DFT (PBEsol) gives Na substituting for Pd in B2 MnPd [Pm-3m] (1 in 16) (remark: doubtful: the result may have an error that comes from the set-up or the analysis) a largest atomic spin magnetic moment of 3.869 μ_B.
r2SCAN meta-GGA predicts that Br-site I (IBr) in a sheet of At2 Br1 (1 in 12) (remark: doubtful) has an electron affinity χ of 4.79 eV.
HSE06 hybrid DFT predicts that Al-site Fe (FeAl) (next to 9 Al and 3 Mo) in intermetallic MoAl5 [C2/c, monoclinic] (1 in 30) (remark: doubtful: it includes the strain energy of another functional's geometry) has a substitutional energy of 0.10 eV.
r2SCAN+rVV10 gives intermetallic MnFePt2Ni8 [C2/m, monoclinic] a near-Fermi-level density of states (DOS, window half-width ≈ 0.4 eV) of 0.753 states/eV per atom, a DOS spin polarization near EF of -59.13 %, a largest atomic spin magnetic moment of 3.793 μ_B and a mixing energy relative to MnPtNi4 and FePtNi4 in the Cmmm structure of -2.721 meV atom⁻¹.
v2-sregTM gives O-site N (NO) (4-fold site) in La2 Nb2 O5 S2 [I4/mmm, tetragonal] (10% N) a near-Fermi-level density of states (DOS, window half-width ≈ 0.4 eV) of 0.321 states/eV per atom.
DFT (PBEsol) predicts that a neutral Ge-on-Pt antisite defect (GePt) (5-fold site) in lanthanum platinum indium germanide La2Pt3InGe4 [P-4m2, tetragonal] (30-atom cell, from the pure elements) has a formation energy E_f of 1.84 eV.
DFT (PBEsol) predicts that the barium tin fluoride BaSnF6 [Fm-3m, cubic] has a mean atomic volume of 23.6 Å^3/atom.
SOGGA gives intermetallic Y4Au3Zn [Pmm2, orthorhombic] a near-Fermi-level density of states (DOS, window half-width ≈ 0.4 eV) of 0.864 states/eV per atom.
AM05 gives an intermetallic MnAl(1 0 1) slab [I4_1/amd, tetragonal] (6.6 Å film) an electron work function of 3.55 eV.
r2SCAN meta-GGA predicts that Zn substituting for Mg (site 5 of 5) in Mg15Co [P-6m2] (1 in 45) has a DOS spin polarization near EF of -9.22 % and a largest atomic spin magnetic moment of 1.954 μ_B.
DFT (PBEsol) gives the (110) surface of Hf5VRu4 [P4/mmm] (6.8 Å film) (remark: doubtful) a near-Fermi-level density of states (DOS, window half-width ≈ 0.2 eV) of 0.818 states/eV per atom, a DOS spin polarization near EF of -3.05 % and a largest atomic spin magnetic moment of 2.067 μ_B.
r2SCAN meta-GGA gives Ca-site La (LaCa) in intermetallic Ba3Ca [C2/m, monoclinic] (1 in 8) a near-Fermi-level density of states (DOS, window half-width ≈ 0.4 eV) of 1.733 states/eV per atom.